Computed values

According to r2SCAN+rVV10, Fe$_{3}$Ir$_{3}$Co$_{8}$ (space group #65) has a magnetic moment of 1.85 μB per atom.
At the PBEsol level, the neutral point defect $\mathrm{V_{Sn}}$ in SnSi$_{5}$C$_{6}$ (space group #115) (48-atom supercell, elemental reference states) shows a formation energy of 4.66 eV.
At the PBEsol level, SrLa$_{2}$Al$_{2}$Ge$_{4}$ (space group #8) shows a theoretical band gap of 0.00 eV.
At the LDA level, the point defect $\mathrm{C_{N}}$ (next to 4 Al) in Ga$_{4}$Al$_{3}$N$_{3}$P$_{4}$ (space group #8) (1 out of 9) (remark: doubtful: it includes the strain energy of another functional's geometry) shows a substitution energy of 2.84 eV.
At the HISS level, an Ag$_{2}$SnTe$_{3}$(1 0 0) slab (space group #36) (20.2 Å thick layer) shows an electron affinity of 4.25 eV.
According to PBEsol, a neutral S-on-Se antisite (site 5 of 5) in a sheet of TiSn4S5Se5 (30-atom cell) (remark: doubtful: it relaxed to a cell whose proportions differ from the given one's by over 8%) has a theoretical widest gap near the Fermi level of 0.252 eV and a theoretical gap between filled and empty levels of 0.252 eV.
At the r2SCAN level, the point defect $\mathrm{Mn_{Cu}}$ in TiPt$_{2}$Cu (space group #123) (1 out of 8) shows a lattice constant a of 3.250 Å, a lattice constant c of 5.527 Å, a mean distance from the doped site to its 10 nearest neighbours of 2.719 Å and a change in volume per atom of 0.767 %.
At the PBEsol level, the neutral point defect $\mathrm{V_{Cd}}$ (site 1 of 4) in Cd$_{2}$ZnS$_{2}$Te (space group #156) (36-atom supercell) (remark: doubtful) shows a net spin moment of the cell of 0.211 μB and a largest spin moment on one atom of 0.025 μB.